First-principles data

formula, symmetry, case, method, result, experimental value
Mg₄FeO₅, No. 12, -, r2SCAN+U, theoretical density 4.07 g/cm³; energy above the convex hull of competing phases 9 meV/atom, -
La2Zn17, R-3m, -, r2SCAN meta-GGA, theoretical density 7.44 g/cm³; energy above the convex hull of competing phases -3 meV/atom; cohesion energy 2.02 eV/atom; D(EF) 0.21 per eV per atom, -
TiSi2O6, C2/c, -, r2SCAN+rVV10, theoretical density 3.20 g/cm³; energy above the convex hull of competing phases 22 meV/atom; cohesion energy 6.66 eV/atom, -
HfNi6Si4, R-3m, -, r2SCAN meta-GGA, theoretical density 8.26 g/cm³; energy above the convex hull of competing phases 98 meV/atom; cohesion energy 5.36 eV/atom; D(EF) 0.70 per eV per atom, -
Ta₇S₁₂, No. 12, -, r2SCAN+D4, theoretical density 7.72 g/cm³; energy above the convex hull of competing phases 16 meV/atom; D(EF) 0.39 per eV per atom, -
GeTa3Te6, Pnma, -, r2SCAN+rVV10, theoretical density 8.64 g/cm³; energy above the convex hull of competing phases 0 meV/atom; cohesion energy 4.84 eV/atom; D(EF) 0.36 per eV per atom, -
Ra4CoO6, R-3c, -, r2SCAN meta-GGA, theoretical density 8.78 g/cm³; cohesion energy 4.68 eV/atom, -
GeSeS, I212121, -, r2SCAN+rVV10, theoretical density 4.03 g/cm³; energy above the convex hull of competing phases 4 meV/atom; cohesion energy 3.63 eV/atom, GeSeS (β): density 3.6 g/cm³ (phase obtained by shock compression)
Sb2S3, R-3m, -, r2SCAN+D4, theoretical density 4.60 g/cm³; energy above the convex hull of competing phases 77 meV/atom, "Sb2S3 (black, Pnma): density 4.64 g/cm³ (298 K)"
ordered Ag₂Te₀.₅Se₂.₅, No. 87, -, r2SCAN meta-GGA, theoretical density 7.25 g/cm³; energy above the convex hull of competing phases 16 meV/atom; cohesion energy 2.72 eV/atom; D(EF) 0.45 per eV per atom, -
chromium gallium carbide MAX phase, -, NSP calculation, r2SCAN meta-GGA, theoretical density 7.08 g/cm³; cohesion energy 4.37 eV/atom; D(EF) 0.693 per eV per atom, Cr2GaC (P63/mmc): density 6.81 g/cm³ (theoretical density from lattice parameters)
AgTaWO6, R3, -, r2SCAN+rVV10, theoretical density 8.24 g/cm³; energy above the convex hull of competing phases 28 meV/atom; cohesion energy 6.39 eV/atom, -
In₂AlSb₃, No. 119, -, r2SCAN+rVV10, theoretical density 5.26 g/cm³; energy above the convex hull of competing phases 9 meV/atom; cohesion energy 3.09 eV/atom, -
TlCuZrS₃, No. 63, -, r2SCAN+rVV10, theoretical density 5.96 g/cm³; energy above the convex hull of competing phases -34 meV/atom; cohesion energy 4.79 eV/atom, -
MnNi₄Al₃, No. 229, -, r2SCAN meta-GGA, theoretical density 6.51 g/cm³; energy above the convex hull of competing phases 22 meV/atom; cohesion energy 4.64 eV/atom; D(EF) 0.37 per eV per atom, -
AgCd₃₂Be₇Te₄₀, No. 82, -, r2SCAN+rVV10, theoretical density 5.77 g/cm³; energy above the convex hull of competing phases 20 meV/atom; cohesion energy 2.64 eV/atom; D(EF) 0.18 per eV per atom, -
sylvanite AgAuTe₄, -, -, r2SCAN+rVV10, theoretical density 7.95 g/cm³; energy above the convex hull of competing phases -20 meV/atom; cohesion energy 2.91 eV/atom; D(EF) 0.04 per eV per atom, density 8.16 g/cm³ (sylvanite)
Bi₈Ir₇O₂₉(BO₃), No. 1, -, r2SCANh, theoretical density 9.72 g/cm³; energy above the convex hull of competing phases 64 meV/atom, -
Mn11Sn8, Pnma, -, r2SCAN meta-GGA, theoretical density 7.21 g/cm³; energy above the convex hull of competing phases 89 meV/atom; cohesion energy 3.21 eV/atom; D(EF) 0.62 per eV per atom, -
stibioclaudetite (SbAsO₃), -, -, r2SCAN+rVV10, theoretical density 5.12 g/cm³; energy above the convex hull of competing phases -15 meV/atom; cohesion energy 4.27 eV/atom, -
CePd₂In₆Sn, No. 139, -, r2SCAN+rVV10, theoretical density 8.35 g/cm³; energy above the convex hull of competing phases -4 meV/atom; cohesion energy 3.79 eV/atom; D(EF) 0.42 per eV per atom, -
Ni₃Si₂, No. 63, -, DFT (PBEsol), theoretical density 6.96 g/cm³; energy above the convex hull of competing phases 3 meV/atom; D(EF) 0.31 per eV per atom, "Ni3Si2 (orthorhombic, Cmc21): density 6.75 g/cm³"
tetragonal calcium titanium trioxide, No. 140, -, r2SCAN meta-GGA, theoretical density 4.04 g/cm³; energy above the convex hull of competing phases 18 meV/atom; cohesion energy 6.49 eV/atom, CaTiO3 (Pnma): density 4.1 g/cm³ (293 K)
ErPdTl, No. 189, -, r2SCAN meta-GGA, theoretical density 12.32 g/cm³; energy above the convex hull of competing phases -2 meV/atom; D(EF) 0.72 per eV per atom, -